## Ru3ScC (Pm-3m), structure optimized with r2SCAN
LAK + Boltzmann transport with a constant mean free path results
remark: the same calculation in r2SCAN missed its lab check
low-field ordinary Hall constant at 295 K (positive if hole-like): 1.82 ×10⁻¹⁰ m³/C

## molybdenum diarsenide (C2/m), r²SCAN geometry, b < c < a setting
LAK + Boltzmann transport with a constant relaxation time results
remark: the same calculation in r2SCAN missed its lab check on Hall coefficients for a constant mean free path; a component's sign depends on the scattering that is assumed; so anisotropic that a polycrystal's value can lie far from the mean
orientationally averaged weak-field ordinary Hall coefficient at 295 K: -0.270 ×10⁻¹⁰ m³/C